| crystal | system | theory | remark | result |
|---|---|---|---|---|
| a free-standing (001) film of 6 cation layers cut from polar orthorhombic (Pca21) HfO2 | polar axis c, 1×2 cell, with 2 × (OH⁻ added on the positive face and H⁺ added on the negative face), doped with 2 Sc for Hf and 1 O vacancy per 52 Å² cell, dopants in the outermost cation layer at the polarization's negative face | PBEsol on r2SCAN+rVV10 geometries | not checked against measurements | solution energy (taking up bixbyite Sc2O3 and giving off monoclinic HfO2) -0.298 eV per Sc |
| the gas-phase reaction SnH3(OtBu) → SnH2(OtBu) + H | - | CCSD(T)//PBE0-D3(BJ) | - | BDE at 298 K 312.7 kJ mol⁻¹ |
| pristine Ru(0001) | Cl atom (in Cl2Si; bonded to Si) of reacted SiH2Cl2 (split into Cl2Si (on Ru) and 2 × H (on Ru)), at a coverage of 0.99/nm² | RPBE ΔSCF on r2SCAN+rVV10 geometries | its lab check passed, but had no case like this; other products may be lower | chlorine 2p3/2 electron binding energy below the Fermi level after calibration against a single experimental peak 198.91 eV |
| ($\bar{1}$11)-oriented monoclinic HfO$_2$ after surface hydroxylation (2.3 × 10¹⁴ terminal and 2.3 × 10¹⁴ bridging OH groups/cm²) | N atom (in C12H30HfN3; bonded to 2 C and Hf, and to Hf of the surface; one of 2 alike) of the adsorbed product of the step O-H* + Hf(NEt2)4 → O-Hf(NEt2)3* + HNEt2, at a coverage of 0.76/nm² | PBEsol ΔSCF on r2SCAN+rVV10 geometries | not checked against measurements; the product may have lower forms | core-level N 1s binding-energy shift (relative to N bonded to 2 C and Hf in gaseous Hf(NEt2)4) 0.36 eV |
| dissociative attachment process e + GeCl$_3$I → I⁻ + GeCl$_3$ in the gas phase | - | B2GP-PLYP-D3(BJ)//ωB97X-D3(BJ) | not checked against measurements | thermochemical threshold E$_{th}$(0 K) -0.35 eV |
| a-InGaZnO$_4$ (cooling rate 3 K/ps) | Ga atom (bonded to 4 O; 3.88 Å from the defect) at an O vacancy holding one H (charge +1; as H on metal; the missing O was bonded to 1 In, 1 Ga and 1 Zn; nearest metals In at 1.7 Å, Ga at 2.1 Å, Zn at 2.2 Å, Zn at 2.8 Å and Ga at 3.0 Å) | DFT-r2SCAN | such values missed their lab check; a learned potential made the glass | C_Q(⁷¹Ga) -18.3 MHz; electric-field-gradient (EFG) asymmetry η 0.09 |
| gaseous BCl2(O2CH) | name: dichloro(formato)borane | ωB97M-V//ωB97X-D3(BJ) | not checked against measurements | vertical ionization energy 11.50 eV; IP_ad 10.56 eV; adiabatic electron affinity 0.80 eV; vertical detachment energy of the anion 2.65 eV |
| e + IrO$_2$F$_2$ → F + IrO$_2$F+ + 2e (dissociative ionization, gas phase) | - | B2GP-PLYP-D3(BJ)//ωB97X-D3(BJ) | not checked against measurements; spin-contaminated | thermochemical threshold E$_{th}$(0 K) 13.02 eV |